Within revTPSS, a Zr-for-Hf substitution (Zr_Hf) (15-fold site) in Hf2TiPd4As4 (space group P1, #1) (1 in 6) (remark: doubtful: it includes the strain energy of another functional's geometry) is found to have a substitution energy of -0.28 eV.

Within r²SCAN+rVV10+SOC, the (010) face of AgSbSe (space group Pnma, #62) (10.7 Å film) (remark: doubtful: it includes the strain energy of another functional's geometry) is found to have a surface energy of 0.47 J/m2.

V2Te3 (space group R-3c, #167) was studied in LDA, where its density of states N(E) averaged over approximately EF ± 0.4 eV equals 0.863 states/eV per atom and its maximum atom-resolved spin moment equals 2.154 μ_B.

Within GGA-PBEsol, Mg3SiS (space group Imma, #74) is found to have a theoretical band gap of 0.00 eV.

A Bi-for-W substitution (Bi_W) in α-WO3 (space group P4/nmm, #129) (25% Bi) was studied in BEEF-vdW, where its theoretical largest Eg near the Fermi energy equals 0.628 eV and its theoretical energy separation between the highest filled and lowest empty states equals 0.000 eV. In the lab, undoped WO3 (P21/c) shows a band gap of 2.7 eV (indirect).

Within LDA, a neutral P vacancy (V_P) (next to 1 Ga and 3 In) in In2Ga4P3Sb3 (space group P3m1, #156) (48-atom cell, from the pure elements) (remark: doubtful: it includes the strain energy of another functional's geometry) is found to have an E_form of 2.48 eV.

Within r²SCAN, the (10-10) face of LaPdHg (space group P-62m, #189) (20.0 Å film) is found to have a nearest-neighbor distance averaged over all atoms of 2.926 Å, a separation of the film's two opposite outermost atomic planes of 18.42 Å and a shortest interatomic contact of 2.822 Å.

Within PET-OMat-S (machine-learned potential), LaPdGeP (space group P4/nmm, #129) is found to have a Hill shear modulus of 35.99 GPa, a polycrystalline Young's modulus (Hill) of 93.90 GPa, a second-order elastic constant C11 of 121.1 GPa, a second-order elastic constant C12 of 61.51 GPa, a second-order elastic constant C13 of 53.43 GPa and a second-order elastic constant C33 of 142.6 GPa.

A Si-for-Ge substitution (Si_Ge) (9-fold site) in BaPd6Ge4 (space group P-6m2, #187) (1 in 12) was studied in r²SCAN+SOC, where its density of states N(E) averaged over approximately EF ± 0.4 eV equals 0.414 states/eV per atom.

A P-for-S substitution (P_S) in MgHgZn2S4 (space group I-42m, #121) (1 in 16) was studied in HSE06, where its theoretical largest Eg near the Fermi energy equals 2.049 eV and its theoretical energy separation between the highest filled and lowest empty states equals 0.000 eV.

CuAg3Hg2Si2S8 (space group P1) was studied in evGW0@r²SCAN, where its theoretical band gap equals 1.34 eV.

Within r²SCAN, a Ba-for-Sr substitution (Ba_Sr) in SrYGa4 (space group I-4m2, #119) (1 in 5) is found to have a lattice parameter a of 4.282 Å, a c lattice constant of 15.09 Å, an average distance from the impurity site to the 12 nearest atoms of 3.356 Å and a ΔV_atom/V_atom of 1.289 %.

A Sn-for-Bi substitution (Sn_Bi) in Ba2BiNbO6 (space group C2/m, #12) (1 in 4) was studied in r²SCAN, where its lattice parameter a equals 10.43 Å, its b equals 6.024 Å, its c lattice constant equals 6.086 Å, its average distance from the impurity site to the 6 nearest atoms equals 2.261 Å and its ΔV_atom/V_atom equals -1.223 %.

Within HSE06, Ni2Al (space group Pnma) is found to have a volume per atom of 11.2 Å3/atom.

Within GGA-PBEsol, a Sn-for-Al substitution (Sn_Al) in La2PtAl3 (space group R-3m, #166) (1 in 12) is found to have a density of states N(E) averaged over approximately EF ± 0.4 eV of 0.590 states/eV per atom.

Within GGA-PBEsol, Ti4TaRu3Al2 (space group P4mm, #99) is found to have a second-order elastic constant C33 of 167.8 GPa, a second-order elastic constant C44 of 76.25 GPa, a ν (Hill average) of 0.324, a speed of sound (longitudinal, polycrystalline) of 5.659 km/s, a polycrystalline transverse sound velocity of 2.888 km/s and a θD from the mean sound velocity of 390.0 K.

BaLaSr2Zn (space group Cmcm, #63) was studied in GGA-PBEsol, where its volume per atom equals 40.5 Å3/atom.

A neutral Se vacancy (V_Se) (site 1 of 4) in TaPt2S2Se4 (space group P3m1, #156) (36-atom cell, from the pure elements) was studied in r²SCAN+rVV10 (remark: doubtful: it includes the strain energy of another functional's geometry), where its E_form equals 1.87 eV.

Within r²SCAN, the (11-20) surface of O3-NaTiS2 (space group R-3m) (6.9 Å film) is found to have a surface energy of 0.65 J/m2.

A neutral Cd vacancy (V_Cd) (site 4 of 4) in Cd4SnS3Te2 (space group Cm, #8) (30-atom cell) was studied in HSE06, where its density of states N(E) averaged over approximately EF ± 0.4 eV equals 0.189 states/eV per atom.

An Au-for-Sn substitution (Au_Sn) in LiNbO3-type ZnSnO3 (space group R3c, #161) (1 in 8) was studied in HSE06 (remark: doubtful: the run may have ended in a false, metastable or unconverged electronic or spin state), where its theoretical largest Eg near the Fermi energy equals 2.058 eV and its theoretical energy separation between the highest filled and lowest empty states equals 0.000 eV. As measured, undoped ZnSnO3 (R3c) has a band gap of 3.4 eV.

A neutral Ti vacancy (V_Ti) (site 2 of 3) in ZrTi3Pt4Si4 (space group Pm, #6) (24-atom cell) was studied in r²SCAN, where its average outward breathing displacement of the defect's nearest neighbours equals -0.019 Å and its displacement d_max of the most displaced host atom equals 0.133 Å.

Zr2Si2TeSe (space group P4mm, #99) was studied in HSE06, where its theoretical band gap equals 0.00 eV.

Within r²SCAN, NiGaSnSiO6 (space group R3, #146) is found to have a density of states N(E) averaged over approximately EF ± 0.4 eV of 0.222 states/eV per atom, a spin polarization around the Fermi energy of -20.36 % and a maximum atom-resolved spin moment of 1.642 μ_B.